Calculations on Ni9Mn2V [P4/mmm] with r2SCAN yield a V-3d N(EF) per eV per V atom of 0.80, a Mn-3d N(EF) per eV per Mn atom of 0.19 and a Ni-3d N(EF) per eV per Ni atom of 0.49.
With r2SCAN, we obtain for InFe8Ti3 [R3m] a Ti-3d N(EF) per eV per Ti atom of 0.49, a Fe-3d N(EF) per eV per Fe atom of 0.39, an In-5s N(EF) per eV per In atom of 0.035 and an In-5p N(EF) per eV per In atom of 0.38.
With r2SCAN, we obtain for Sc6IrGa3 [P21/m] a Sc-3d N(EF) per eV per Sc atom of 0.62, an Ir-5d N(EF) per eV per Ir atom of 0.22, a Ga-4s N(EF) per eV per Ga atom of 0.027 and a Ga-4p N(EF) per eV per Ga atom of 0.22.
Calculations on Au4CaSi2 [Cmmm] with r2SCAN yield a Ca-3d N(EF) per eV per Ca atom of 0.41, an Au-5d N(EF) per eV per Au atom of 0.097 and a Si-3p N(EF) per eV per Si atom of 0.37.
With r2SCAN, we obtain for AgTi3 [Pm-3n] a Ti-3d N(EF) per eV per Ti atom of 1.21 and an Ag-4d N(EF) per eV per Ag atom of 0.11.
With r2SCAN, we obtain for CuMg4Li3 [P4/mmm] a Cu-3d N(EF) per eV per Cu atom of 0.050.
Calculations on V3Ni2N [P4132] with r2SCAN yield a V-3d N(EF) per eV per V atom of 1.15, a Ni-3d N(EF) per eV per Ni atom of 0.89 and a N-2p N(EF) per eV per N atom of 0.071.
Calculations on ZrY3P4 [Cmmm] with r2SCAN yield an Y-4d N(EF) per eV per Y atom of 0.22, a Zr-4d N(EF) per eV per Zr atom of 0.55 and a P-3p N(EF) per eV per P atom of 0.082.
Calculations on Sc3AuZn2 [P-3m1] with r2SCAN yield a Sc-3d N(EF) per eV per Sc atom of 0.90, an Au-5d N(EF) per eV per Au atom of 0.097 and a Zn-3d N(EF) per eV per Zn atom of 0.014.
Calculations on CuPdRhSc [Pmmm] with r2SCAN yield a Sc-3d N(EF) per eV per Sc atom of 0.33, a Rh-4d N(EF) per eV per Rh atom of 0.66, a Pd-4d N(EF) per eV per Pd atom of 0.19 and a Cu-3d N(EF) per eV per Cu atom of 0.13.
With r2SCAN, we obtain for HfLaAs2 [R-3m] a La-5d N(EF) per eV per La atom of 0.43, a La-4f N(EF) per eV per La atom of 0.13, a Hf-5d N(EF) per eV per Hf atom of 0.74, an As-4s N(EF) per eV per As atom of 0.005 and an As-4p N(EF) per eV per As atom of 0.10.
With r2SCAN+rVV10, we obtain for Rh2Ac2I [P-6m2] an Ac-6d N(EF) per eV per Ac atom of 0.98, an Ac-5f N(EF) per eV per Ac atom of 0.056, a Rh-4d N(EF) per eV per Rh atom of 0.24 and an I-5p N(EF) per eV per I atom of 0.030.
Calculations on Sn4Ag2Ba3 [C2/m] with r2SCAN yield a Ba-5d N(EF) per eV per Ba atom of 0.66, an Ag-4d N(EF) per eV per Ag atom of 0.075, a Sn-5s N(EF) per eV per Sn atom of 0.019 and a Sn-5p N(EF) per eV per Sn atom of 0.69.
With r2SCAN, we obtain for Zr2BaN3 [Immm] a Ba-5d N(EF) per eV per Ba atom of 0.45, a Zr-4d N(EF) per eV per Zr atom of 0.50 and a N-2p N(EF) per eV per N atom of 0.057.
With r2SCAN, we obtain for MnCrB [C2/m] a Cr-3d N(EF) per eV per Cr atom of 0.56, a Mn-3d N(EF) per eV per Mn atom of 0.69 and a B-2p N(EF) per eV per B atom of 0.076.
With r2SCAN, we obtain for Sc10Al3Sb3 [P-62m] a Sc-3d N(EF) per eV per Sc atom of 0.88, an Al-3p N(EF) per eV per Al atom of 0.27, a Sb-5s N(EF) per eV per Sb atom of 0.007 and a Sb-5p N(EF) per eV per Sb atom of 0.059.
Calculations on GaSc4GeN [Cmcm] with r2SCAN yield a Sc-3d N(EF) per eV per Sc atom of 0.16, a Ga-4s N(EF) per eV per Ga atom of 0.001, a Ga-4p N(EF) per eV per Ga atom of 0.052, a Ge-4s N(EF) per eV per Ge atom of 0.001, a Ge-4p N(EF) per eV per Ge atom of 0.020 and a N-2p N(EF) per eV per N atom of 0.005.
Calculations on Ba10Sb4O3 [I4/mmm] with r2SCAN+rVV10 yield a Ba-5d N(EF) per eV per Ba atom of 0.64, a Sb-5s N(EF) per eV per Sb atom of 0.004, a Sb-5p N(EF) per eV per Sb atom of 0.079 and an O-2p N(EF) per eV per O atom of 0.011.
Calculations on TiFeCo6 [P4/mmm] with r2SCAN yield a Ti-3d N(EF) per eV per Ti atom of 0.31, a Fe-3d N(EF) per eV per Fe atom of 0.40 and a Co-3d N(EF) per eV per Co atom of 0.59.
Calculations on ScZr2Sn [Cmcm] with r2SCAN yield a Sc-3d N(EF) per eV per Sc atom of 0.39, a Zr-4d N(EF) per eV per Zr atom of 0.53, a Sn-5s N(EF) per eV per Sn atom of 0.008 and a Sn-5p N(EF) per eV per Sn atom of 0.099.
Calculations on Sr4Bi2Sb [I-42d] with r2SCAN+rVV10 yield a Sr-4d N(EF) per eV per Sr atom of 0.34, a Bi-6s N(EF) per eV per Bi atom of 0.007, a Bi-6p N(EF) per eV per Bi atom of 1.48, a Sb-5s N(EF) per eV per Sb atom of 0.007 and a Sb-5p N(EF) per eV per Sb atom of 1.06.
With r2SCAN, we obtain for Ta5Ti5P6 [Amm2] a Ti-3d N(EF) per eV per Ti atom of 0.73, a Ta-5d N(EF) per eV per Ta atom of 0.88 and a P-3p N(EF) per eV per P atom of 0.070.
Calculations on CuMg [Pm-3m] with r2SCAN yield a Cu-3d N(EF) per eV per Cu atom of 0.054.
With r2SCAN, we obtain for ordered Ba0.5Sr0.5CaIn [P-3m1] a Ba-5d N(EF) per eV per Ba atom of 0.66, a Sr-4d N(EF) per eV per Sr atom of 0.47, a Ca-3d N(EF) per eV per Ca atom of 0.43, an In-5s N(EF) per eV per In atom of 0.012 and an In-5p N(EF) per eV per In atom of 1.17.